transition-state theory on r²SCAN+rVV10 run on amorphous Al2O3 surface bearing 7.2 OH groups per nm², reaction O-H* + SiH3Cl → O-SiH2Cl* + H2, 1.11 nm² supercell, gas pressure 10 Pa (remark: this method missed its lab check on sticking probabilities; a higher saddle may lie on the way; includes a surface proton's move; one patch of a glass that a learned potential made; other bonds change too; the slab has a lower form; with estimated vibrations) finished: log10 of the prefactor of the reaction from the adsorbed state in s⁻¹ (250 °C) = 12.5, log10 of the rate constant of the reaction from the adsorbed state in s⁻¹ (250 °C) = 3.1
transition-state theory on r²SCAN+rVV10 run on bare Ru(0001), reaction RuO4 → RuO3* + O* at a full inhibitor layer of butylphosphonic acid (bound by BuPO3H2 → PC4H10O3* + ½ H2; 5.7 per nm²), 1.57 nm² cell, gas at 10 Pa (remark: not checked against measurements; each molecule is taken to wait as the bound ion; from a constrained structure, not a true saddle; includes a rearrangement of the surface; the adsorbed precursor is ionized, so this holds only at about one per cell; the inhibitors move aside, over an unknown barrier; the reference layer relaxed to a lower form; the top may be a constrained point on the way into the layer; with estimated vibrations) finished: log10 of the prefactor of the reaction from the adsorbed state in s⁻¹ (250 °C) = 12.1, log10 of the rate constant of the reaction from the adsorbed state in s⁻¹ (250 °C) = -8.4
transition-state theory on r²SCAN+rVV10 run on amorphous HfO2 with 6.7 OH per nm², reaction Ru(EtCp)2 → Ru(EtCp)* + EtCp* (Ru(EtCp)2 = bis(ethylcyclopentadienyl)ruthenium), 1.19 nm² cell, gas at 10 Pa (remark: this method missed its lab check on sticking probabilities; crowded by its periodic images; one patch of a glass that a learned potential made; the saddle may be that of another motion; with estimated vibrations) finished: log10 of the prefactor of the reaction from the adsorbed state in s⁻¹ (250 °C) = 11.8, log10 of the rate constant of the reaction from the adsorbed state in s⁻¹ (250 °C) = -17.7
transition-state theory on r²SCAN+rVV10 run on amorphous Si3N4, surface groups: 4.3 NH2/nm² + 4.3 NH/nm², reaction [C2H3O2]* + HfCp(OMe)3 → OMe* + [C2H3O2]Hf(C5H5)(OMe)2 (HfCp(OMe)3 = (cyclopentadienyl)trimethoxohafnium) at a full inhibitor layer of acetic acid (bound by AcOH + NH2* → C2H3O2* + NH3; 4.3 per nm²), less one molecule per cell,, 1.16 nm² supercell, gas pressure 10 Pa (remark: not checked against measurements; its edge-sharing tetrahedra may be unusually reactive; one patch of a glass that a learned potential made; the slab has a lower form; with estimated vibrations) finished: log10 of the prefactor of the reaction from the adsorbed state in s⁻¹ (250 °C) = 7.9, log10 of the rate constant of the reaction from the adsorbed state in s⁻¹ (250 °C) = -7.1
transition-state theory on r²SCAN+rVV10 run on amorphous SiO2 surface bearing 4.1 OH groups per nm², reaction O-H* + Mo(cht)(CO)3 → O-Mo(CO)3(cht·H)* (Mo(cht)(CO)3 = tricarbonyl(cycloheptatriene)molybdenum) at a full inhibitor layer of acetic acid (bound by AcOH + OH* → C2H3O2* + H2O; 3.4 per nm²), 1.45 nm² supercell, gas pressure 10 Pa (remark: not checked against measurements; one patch of a glass that a learned potential made; the slab has a lower form; with estimated vibrations) finished: log10 of the prefactor of the reaction from the adsorbed state in s⁻¹ (250 °C) = 12.6, log10 of the rate constant of the reaction from the adsorbed state in s⁻¹ (250 °C) = -5.4
transition-state theory on r²SCAN+rVV10 run on bare W(110), reaction [C7H18NSi]* + Hf(NMe2)4 → NMe2* + [C7H18NSi]Hf(NMe2)3* (Hf(NMe2)4 = tetrakis(dimethylamido)hafnium) at a full inhibitor layer of (diethylamino)trimethylsilane (bound by SiMe3(NEt2) → SiC7H18N* + ½ H2; 2.0 per nm²), 1.48 nm² cell, gas at 10 Pa (remark: not checked against measurements; an unconfirmed saddle; with estimated vibrations) finished: log10 of the prefactor of the reaction from the adsorbed state in s⁻¹ (250 °C) = 8.5, log10 of the rate constant of the reaction from the adsorbed state in s⁻¹ (250 °C) = -13.4
transition-state theory on r²SCAN+rVV10 run on bare (111) face of copper, reaction [C4H10N]* + Ru(EtCp)2 → EtCp* + [C4H10N]Ru(EtCp) (Ru(EtCp)2 = bis(ethylcyclopentadienyl)ruthenium) at a full inhibitor layer of butylamine (bound by BuNH2 → C4H10N* + ½ H2; 6.1 per nm²), less one molecule per cell,, 1.48 nm² supercell, gas pressure 10 Pa (remark: not checked against measurements; a higher saddle may lie on the way; an inhibitor lifts off the surface, over an unknown barrier; from a constrained structure, not a true saddle; includes a rearrangement of the surface; the reference layer relaxed to a lower form; the top may be a constrained point on the way into the layer; with estimated vibrations) finished: log10 of the prefactor of the reaction from the adsorbed state in s⁻¹ (250 °C) = 13.9, log10 of the rate constant of the reaction from the adsorbed state in s⁻¹ (250 °C) = -11.1